| Compound | Space group | Functional | Computed energy gap [eV] |
|---|---|---|---|
| K₃ZnP₂H | Cm | HSE06 | 2.07 |
| RbAgPdCl₆ | R3 | HSEsol | 1.21 |
| half-Heusler ScNiBi | - | HSE06 | 0.27 |
| NO2Br | Pmmn | HSE06 | 3.46 |
| InVF₆ | Imma | r²SCAN+U | 1.94 |
| CdI2-type silicon disulfide | - | HSE06 | 2.22 |
| SiH₂BrF | Cmc2₁ | HSE06 | 6.05 |
| LiZrIrSn | F4̄3m | HSE06 | 0.00 |